compound; space group; case; functional; remark; surface energy σ [J/m^2]
NaPd3Pb5; P6/mmm; (0001) surface; r²SCAN; -; 0.22
LaZn10Al; I41/amd; (111) surface; r²SCAN; -; 1.16
Cu2Mg2Hg3CdGa2Te10(120) surface; C2, no. 5; -; r2SCAN+rVV10; may be polar; 0.47
orthorhombic Bi2WO6(110) surface; Pca2_1, no. 29; -; r²SCAN; perhaps lowered by a distortion; 0.67
InGeF6(01-15) surface; R-3, no. 148; -; r2SCAN+rVV10; perhaps lowered by a distortion; 0.07
LiNbO3-type NiTiO3(11-20) surface; -; -; r²SCAN; -; 1.54
Cu3Sn2Sb(10-10) surface; P6_3/mmc, no. 194; -; r2SCAN+rVV10; -; 0.91
CaV2O6(100) surface; C2/m, no. 12; -; r²SCAN; -; 0.48
Ra2Pb(201) surface; Pnma, no. 62; -; r²SCAN; -; 0.54
HfZrAl6; I4/mmm; (118) surface; r²SCAN; -; 1.57
Ir4Si5; P21/m; (001) surface; r²SCAN; -; 1.98
CdZnI4; I41cd; (112) surface; r²SCAN; -; 0.12
Ti3AlN(130) surface; Cmcm, no. 63; -; r²SCAN; -; 2.08
Ba3MgTe2S3(10-10) surface; P6_3/m, no. 176; -; r2SCAN+rVV10; -; 0.39
Zr3O2(111) surface; Amm2, no. 38; -; GGA-PBEsol; -; 1.83
CsGe2Br5(100) surface; P1, no. 1; -; r²SCAN; may be polar; 0.11